Ba2 Ca1 Se3 in P3̄m1, trigonal by SevenNet-l3i5 (machine-learned potential) => shear modulus (Hill average) 18.62 GPa, Young's modulus (Hill average) 47.84 GPa, elastic constant C11 59.67 GPa, elastic constant C12 24.52 GPa, elastic constant C13 26.53 GPa, elastic constant C33 58.46 GPa
Mg4 Rb1 Sr1 in F4̄3m, cubic by DFT-PBEsol => shear modulus (Hill average) 11.65 GPa, Young's modulus (Hill average) 29.53 GPa, elastic constant C11 35.14 GPa, elastic constant C12 14.11 GPa, elastic constant C44 12.48 GPa, Drude plasma energy (mean over directions) 3.871 eV
Al2 Ba1 Ir1 Rh1 in I4̄m2, tetragonal by PET-OMat-S (machine-learned potential) => shear modulus (Hill average) 39.33 GPa, Young's modulus (Hill average) 96.75 GPa, elastic constant C11 142.4 GPa, elastic constant C12 53.83 GPa, elastic constant C13 31.53 GPa, elastic constant C33 66.40 GPa
CsKS in R-3m by DFT (LDA) => shear modulus (Hill average) 7.57 GPa, Young's modulus (Hill average) 20.28 GPa, elastic constant C11 29.74 GPa, elastic constant C12 16.03 GPa, elastic constant C13 17.47 GPa
ordered Cs₀.₅K₀.₅S in Imm2, orthorhombic by DFT-PBEsol => shear modulus (Hill average) 4.37 GPa, Young's modulus (Hill average) 11.90 GPa, Poisson's ratio (Hill average) 0.360, longitudinal speed of sound in a polycrystal 2.756 km/s, transverse speed of sound in a polycrystal 1.288 km/s
ordered Mg₀.₂Cd₀.₄Zn₀.₄Te in R3m, rhombohedral by PET-OMat-S (machine-learned potential) => shear modulus (Hill average) 14.99 GPa, Young's modulus (Hill average) 39.54 GPa, elastic constant C11 58.74 GPa, elastic constant C12 25.73 GPa, elastic constant C13 22.90 GPa, elastic constant C33 67.69 GPa
ordered InPSTe₂.₅Se₀.₅ in P1, triclinic by PET-OMAD-S+D3(BJ) (machine-learned potential) => shear modulus (Hill average) 11.85 GPa, Young's modulus (Hill average) 30.98 GPa, highest zone-centre vibration of the computed cell 500.1 cm⁻¹, energy of mixing from InPSSe3 and InPSTe3 in the P1 structure 9.059 meV/atom, Poisson's ratio (Hill average) 0.307, longitudinal speed of sound in a polycrystal 2.815 km/s
Al6 Pd1 Y2 in P3̄m1, trigonal by PET-MAD-S 1.6 (machine-learned potential) => shear modulus (Hill average) 47.95 GPa, Young's modulus (Hill average) 119.7 GPa, elastic constant C11 148.6 GPa, elastic constant C12 30.09 GPa, elastic constant C13 54.62 GPa, elastic constant C33 136.7 GPa
B1 Ga2 P3 in Imm2, orthorhombic by PET-MAD-S 1.6 (machine-learned potential) => shear modulus (Hill average) 71.73 GPa, Young's modulus (Hill average) 173.6 GPa, Poisson's ratio (Hill average) 0.210, Vickers hardness (empirical estimate) 10.83 GPa, longitudinal speed of sound in a polycrystal 7.020 km/s, transverse speed of sound in a polycrystal 4.254 km/s
Be3 Se5 Te1 Zn3 in P3m1, trigonal by PET-OMAD-S (machine-learned potential) => shear modulus (Hill average) 32.98 GPa, Young's modulus (Hill average) 84.67 GPa, elastic constant C11 105.5 GPa, elastic constant C12 44.92 GPa, elastic constant C13 36.18 GPa, elastic constant C33 144.8 GPa
MgCdSn2O6 in Pm by MACE-MPA-0 (machine-learned potential) => shear modulus (Hill average) 34.53 GPa, Young's modulus (Hill average) 92.93 GPa, highest zone-centre vibration of the computed cell 641.5 cm⁻¹, energy of mixing from CdSnO3 and MgSnO3 in the P21/m structure 16.17 meV/atom, Poisson's ratio (Hill average) 0.346, longitudinal speed of sound in a polycrystal 5.236 km/s
Ag2 Se2 Sr1 in I4/mmm, tetragonal by DFT-PBEsol => shear modulus (Hill average) 19.67 GPa, Young's modulus (Hill average) 53.28 GPa, energy relative to the P-3m1 structure 51.04 meV/atom, Poisson's ratio (Hill average) 0.354, longitudinal speed of sound in a polycrystal 3.585 km/s
Cd4Hg2Se2Te3S in C2 by Stillinger-Weber (force field) => shear modulus (Hill average) 21.94 GPa, Young's modulus (Hill average) 57.19 GPa, highest zone-centre vibration of the computed cell 330.2 cm⁻¹, energy of mixing from Cd2HgSeTe2 and Cd2HgSeS2 in the Imm2 structure 13.46 meV/atom, Poisson's ratio (Hill average) 0.304, longitudinal speed of sound in a polycrystal 3.458 km/s
C1 N2 Nb2 Ti1 in I4/mmm, tetragonal by MACE-MPA-0 (machine-learned potential) => shear modulus (Hill average) 95.82 GPa, Young's modulus (Hill average) 258.5 GPa, elastic constant C11 476.3 GPa, elastic constant C12 297.4 GPa, elastic constant C13 147.1 GPa, elastic constant C33 456.2 GPa
Bi3 In6 Se1 Te2 in C2/m, monoclinic by PET-MAD-S 1.6 (machine-learned potential) => shear modulus (Hill average) 24.00 GPa, Young's modulus (Hill average) 61.90 GPa, highest zone-centre vibration of the computed cell 128.0 cm⁻¹, Poisson's ratio (Hill average) 0.289, longitudinal speed of sound in a polycrystal 3.233 km/s, transverse speed of sound in a polycrystal 1.760 km/s
Au3 Fe1 in Pmmn, orthorhombic by PET-OMat-S (machine-learned potential) => shear modulus (Hill average) 28.18 GPa, Young's modulus (Hill average) 79.11 GPa, Poisson's ratio (Hill average) 0.404, longitudinal speed of sound in a polycrystal 3.294 km/s, transverse speed of sound in a polycrystal 1.324 km/s, elastic Debye temperature 174.6 K
Ba2Ga4SeS3Te4 in Pm by PET-MAD-S 1.6 (machine-learned potential) => shear modulus (Hill average) 15.55 GPa, Young's modulus (Hill average) 39.30 GPa, highest zone-centre vibration of the computed cell 352.0 cm⁻¹, energy of mixing from BaGa2Se2Te2 and BaGa2S2Te2 in the Cccm structure -0.081 meV/atom, Poisson's ratio (Hill average) 0.264, longitudinal speed of sound in a polycrystal 3.233 km/s
Cu3 La2 O6 Y1 in C2/m, monoclinic by DFT-PBEsol => shear modulus (Hill average) 29.05 GPa, Young's modulus (Hill average) 80.41 GPa, highest zone-centre vibration of the computed cell 659.1 cm⁻¹, energy of mixing from YCuO2 and LaCuO2 in the R-3m structure 7.869 meV/atom, Poisson's ratio (Hill average) 0.384, longitudinal speed of sound in a polycrystal 5.350 km/s
O2 Sr1 V1 in C2/m, monoclinic by DFT-PBEsol => shear modulus (Hill average) 88.88 GPa, Young's modulus (Hill average) 220.5 GPa, largest spin moment on one atom 2.023 μB, Poisson's ratio (Hill average) 0.240, longitudinal speed of sound in a polycrystal 6.698 km/s, transverse speed of sound in a polycrystal 3.916 km/s
ordered K₀.₅Rb₀.₅GaF₃ in P1, triclinic by vdW-DF2 => shear modulus (Hill average) 10.33 GPa, Young's modulus (Hill average) 27.01 GPa, highest zone-centre vibration of the computed cell 545.6 cm⁻¹, energy of mixing from RbGaF3 and KGaF3 in the P-1 structure 2.014 meV/atom, Poisson's ratio (Hill average) 0.308, longitudinal speed of sound in a polycrystal 3.370 km/s
ordered Ge₀.₂₅Si₀.₇₅O₂ in C2/m, monoclinic by DFT-PBEsol => shear modulus (Hill average) 188.1 GPa, Young's modulus (Hill average) 460.2 GPa, Poisson's ratio (Hill average) 0.224, longitudinal speed of sound in a polycrystal 10.51 km/s, transverse speed of sound in a polycrystal 6.269 km/s
ordered Ta₀.₅Nb₀.₅N in Amm2, orthorhombic by PET-OMat-S (machine-learned potential) => shear modulus (Hill average) 178.4 GPa, Young's modulus (Hill average) 455.0 GPa, highest zone-centre vibration of the computed cell 642.4 cm⁻¹, energy of mixing from NbN and TaN in the P63/mmc structure -9.652 meV/atom, Poisson's ratio (Hill average) 0.275, longitudinal speed of sound in a polycrystal 7.056 km/s
Br1 Hg1 Li1 S1 in P3m1, trigonal by PET-OMat-S (machine-learned potential) => shear modulus (Hill average) 10.16 GPa, Young's modulus (Hill average) 27.44 GPa, elastic constant C11 57.35 GPa, elastic constant C12 35.16 GPa, elastic constant C13 15.79 GPa, elastic constant C33 39.96 GPa
Ag1 Cd1 Cu1 Ge1 S3 Se1 in P1, triclinic by DFT-PBEsol => shear modulus (Hill average) 21.87 GPa, Young's modulus (Hill average) 59.36 GPa, highest zone-centre vibration of the computed cell 356.9 cm⁻¹, energy of mixing from Ag2CdGeS3Se and Cu2CdGeS3Se in the Cm structure 0.072 meV/atom, Poisson's ratio (Hill average) 0.357, longitudinal speed of sound in a polycrystal 4.377 km/s
Zn4SSeTe2 in P3m1 by Stillinger-Weber (force field) => shear modulus (Hill average) 34.09 GPa, Young's modulus (Hill average) 90.30 GPa, elastic constant C11 153.0 GPa, elastic constant C12 75.23 GPa, elastic constant C13 53.04 GPa, elastic constant C33 116.9 GPa
Al2 Ga1 Ir3 Rh3 Sc3 in Imm2, orthorhombic by MACE-MPA-0 (machine-learned potential) => shear modulus (Hill average) 80.93 GPa, Young's modulus (Hill average) 212.8 GPa, highest zone-centre vibration of the computed cell 323.6 cm⁻¹, energy of mixing from ScIrRhGa and ScIrRhAl in the F-43m structure -0.734 meV/atom, Poisson's ratio (Hill average) 0.314, longitudinal speed of sound in a polycrystal 5.357 km/s
ordered Mg₂Si₀.₅Ge₀.₅O₄ in P3m1, trigonal by PET-OMat-S+D3(BJ) (machine-learned potential) => shear modulus (Hill average) 65.47 GPa, Young's modulus (Hill average) 165.6 GPa, highest zone-centre vibration of the computed cell 931.7 cm⁻¹, energy of mixing from Mg2SiO4 and Mg2GeO4 in the P-3m1 structure 1.518 meV/atom, Poisson's ratio (Hill average) 0.265, longitudinal speed of sound in a polycrystal 7.552 km/s
wolframite-type GaTaO4 in P2/c by MACE-MPA-0 (machine-learned potential) => shear modulus (Hill average) 81.19 GPa, Young's modulus (Hill average) 212.6 GPa, Poisson's ratio (Hill average) 0.309, longitudinal speed of sound in a polycrystal 6.088 km/s, transverse speed of sound in a polycrystal 3.201 km/s, elastic Debye temperature 479.3 K
As1 Cd1 Ga1 O1 in R3m, rhombohedral by MACE-MPA-0 (machine-learned potential) => shear modulus (Hill average) 15.36 GPa, Young's modulus (Hill average) 42.94 GPa, elastic constant C11 92.97 GPa, elastic constant C12 52.84 GPa, elastic constant C13 53.72 GPa, elastic constant C33 131.6 GPa
Ba1 O8 Si2 Sr2 Zn1 in P3̄m1, trigonal by DFT-PBEsol => shear modulus (Hill average) 53.48 GPa, Young's modulus (Hill average) 138.2 GPa, elastic constant C11 177.7 GPa, elastic constant C12 81.30 GPa, elastic constant C13 56.14 GPa
Cu1 N1 Sr6 in C2/m, monoclinic by PET-MAD-S 1.6 (machine-learned potential) => shear modulus (Hill average) 11.39 GPa, Young's modulus (Hill average) 28.32 GPa, Poisson's ratio (Hill average) 0.244, longitudinal speed of sound in a polycrystal 3.238 km/s, transverse speed of sound in a polycrystal 1.885 km/s, elastic Debye temperature 183.4 K
Ag2 Ca1 Sn3 in P6/mmm, hexagonal by MACE-MPA-0 (machine-learned potential) => shear modulus (Hill average) 8.18 GPa, Young's modulus (Hill average) 23.09 GPa, elastic constant C11 58.09 GPa, elastic constant C12 35.77 GPa, elastic constant C13 32.63 GPa, elastic constant C33 77.93 GPa